Compound & System & Theory & Remark & Result \\
\hline
hydroxyl-terminated hexagonal La$_2$O$_3$(0001) with a surface OH density of 10.0 nm⁻² & C atom (in C7H11NZr; bonded to H, 2 C and Zr; one of 5 alike) of the adsorbed product of the step O-H* + O-Zr(C5H5)(NMe2)2* → (O)2Zr(C5H5)(NMe2)* + HNMe2 (earlier: ZrCp(NMe2)3 binds at O-H and loses NMe2 as HNMe2), coverage 0.83 per nm² & r2SCAN on r2SCAN+rVV10 geometries & one of several forms of this termination; the surface is metastable, as it has a lower form; the product may have lower forms; a little less sure, as it converged slowly & C Bader charge (core-hole state, incl. hole charge) -1.28 e; change in adsorbate Bader electron population from the ground state to the core-hole state (overestimates electron transfer) 0.20 \\
an N vacancy with added H near the interface of h-BN on monolayer MoS2 & 1.8 Å into the h-BN from interface 1 & TASK & one site in one model; a metastable level in HSE06; includes a wider rearrangement of the stack; its depth differs with its charge; the same calculation in HSE06 missed its lab check & Fermi level at the +2/+1 charge-state crossover, relative to the monolayer MoS$_2$ VBM 1.39 eV; Fermi level at the +1/0 charge-state crossover, relative to the monolayer MoS$_2$ VBM 0.35 eV \\